First-principles data

With r2SCAN, we obtain for F-decorated O vacancy near the interface of amorphous Al2O3 on amorphous SiO2 (0.5 Å deep in a-SiO2, measured from interface 1) (remark: one site in one model; a lower state of another sort isn't counted; includes a wider rearrangement of the stack; not checked against measurements) an E_bind (> 0 if bound) relative to interstitial F 4.7 Å into amorphous SiO2, EF at VBM (a-Al2O3) of 5.08 eV.